| Compound | Case | Method | Remark | Result |
|---|---|---|---|---|
| the reaction N2O* → NO* + N* on Ir(111) precovered with 1.9 (MeCp) per nm² | 1.61 nm² cell | RPBE//rev-vdW-DF2 | the barrier may be too high, as the path starts above the reactants' lowest state; the reactant is unbound in this method, so this means little | barrier height from the adsorbed reactant to the transition state 0.45 eV |
| CO* → C* + O* on the Al-terminated (100) surface of NiAl | - | optB88-vdW//rev-vdW-DF2 | the same calculation in rev-vdW-DF2 missed its lab check | barrier height from the adsorbed reactant to the transition state 0.38 eV; energy of the activated complex relative to the reactant in the gas phase -1.46 eV |
| reaction Rh(EtCp)(cod)* → Rh(EtCp)* + cod* on Rh(111) precovered with 1.3 (EtCp) per nm² | 1.57 nm² cell, cod: 1,5-cyclooctadiene | RPBE//rev-vdW-DF2 | DFT didn't follow the whole path; the reactant is unbound in this method, so this means little | barrier height from the adsorbed reactant to the transition state 2.06 eV |